{"formula": "NbO", "sg": "P4/nmm", "xc": "r²SCAN", "crystallographic density Dx [g/cm³]": 7.777, "average nearest-neighbor distance ⟨dNN⟩ [Å]": 2.171, "cell parameter a [Å]": 2.860, "length of lattice vector c [Å]": 5.685, "average distance from the Nb site to its 6 nearest neighbors [Å]": 2.330, "lab value": "NbO (Pm-3m): density 7.3 g/cm³ (X-ray)"}
{"formula": "rock-salt MgSe", "case": "+1.5% biaxial strain parallel to (110)", "xc": "r²SCAN", "crystallographic density Dx [g/cm³]": 4.114, "average nearest-neighbor distance ⟨dNN⟩ [Å]": 2.742, "distance from magnesium to the closest atom in its first coordination shell [Å]": 2.742, "longest Mg bond length in the first coordination shell [Å]": 2.773, "εzz (z normal to the (110) plane) [%]": -0.767, "lab value": "unstrained MgSe (rock salt, Fm-3m): density 4.21 g/cm³"}
{"formula": "Cs2PdH6", "sg": "Fm-3m", "xc": "r²SCAN", "crystallographic density Dx [g/cm³]": 3.446, "average nearest-neighbor distance ⟨dNN⟩ [Å]": 1.988, "cell parameter a [Å]": 9.001, "average distance from the Cs site to its 12 nearest neighbors [Å]": 3.242}
{"formula": "Ag2B2SeTe3", "sg": "C2", "xc": "r²SCAN", "crystallographic density Dx [g/cm³]": 6.342, "average nearest-neighbor distance ⟨dNN⟩ [Å]": 2.320, "cell parameter a [Å]": 11.39, "unit-cell parameter b [Å]": 6.152, "length of lattice vector c [Å]": 5.955, "conventional unit cell angle β [degrees]": 118.7}
{"formula": "BaAl2PtAu", "sg": "I4mm", "xc": "r²SCAN", "crystallographic density Dx [g/cm³]": 8.601, "average nearest-neighbor distance ⟨dNN⟩ [Å]": 2.717, "cell parameter a [Å]": 4.359, "length of lattice vector c [Å]": 11.86, "average distance from the Al site to its 8 nearest neighbors [Å]": 2.823}
{"formula": "Ba2Rh2Si5Ge", "sg": "Amm2", "xc": "r²SCAN", "crystallographic density Dx [g/cm³]": 5.847, "average nearest-neighbor distance ⟨dNN⟩ [Å]": 2.621, "cell parameter a [Å]": 6.181, "unit-cell parameter b [Å]": 6.178, "length of lattice vector c [Å]": 10.31, "average bond length from Ge to its 4 closest atoms [Å]": 2.726}
{"formula": "Ga2PSb", "sg": "Cm", "xc": "r²SCAN", "crystallographic density Dx [g/cm³]": 5.012, "average nearest-neighbor distance ⟨dNN⟩ [Å]": 2.436, "cell parameter a [Å]": 13.53, "unit-cell parameter b [Å]": 4.091, "length of lattice vector c [Å]": 7.104, "conventional unit cell angle β [degrees]": 100.0}
{"formula": "TiZrSn2As2", "sg": "P4mm", "xc": "r²SCAN", "crystallographic density Dx [g/cm³]": 6.988, "average nearest-neighbor distance ⟨dNN⟩ [Å]": 2.744, "cell parameter a [Å]": 3.884, "length of lattice vector c [Å]": 8.290, "average distance from the As site to its 5 nearest neighbors [Å]": 2.826}
{"formula": "Ga2Al2PBi3", "sg": "Amm2", "xc": "r²SCAN", "crystallographic density Dx [g/cm³]": 6.116, "average nearest-neighbor distance ⟨dNN⟩ [Å]": 2.565, "cell parameter a [Å]": 4.336, "unit-cell parameter b [Å]": 8.684, "length of lattice vector c [Å]": 12.28, "average distance from the Bi site to its 4 nearest neighbors [Å]": 2.719}
{"formula": "LaGaOSeS", "sg": "P21/m", "xc": "r²SCAN", "crystallographic density Dx [g/cm³]": 5.715, "average nearest-neighbor distance ⟨dNN⟩ [Å]": 2.186, "cell parameter a [Å]": 5.922, "unit-cell parameter b [Å]": 5.633, "length of lattice vector c [Å]": 11.69, "conventional unit cell angle β [degrees]": 90.32}
{"formula": "VRh7", "sg": "Fm-3m", "xc": "r²SCAN", "crystallographic density Dx [g/cm³]": 11.79, "average nearest-neighbor distance ⟨dNN⟩ [Å]": 2.678, "cell parameter a [Å]": 7.574, "average distance from the V site to its 12 nearest neighbors [Å]": 2.678}
{"formula": "SrLaGe4", "sg": "I-4m2", "xc": "r²SCAN", "crystallographic density Dx [g/cm³]": 5.790, "average nearest-neighbor distance ⟨dNN⟩ [Å]": 2.713, "cell parameter a [Å]": 4.560, "length of lattice vector c [Å]": 14.26, "average distance from the Ge site to its 3 nearest neighbors [Å]": 2.508}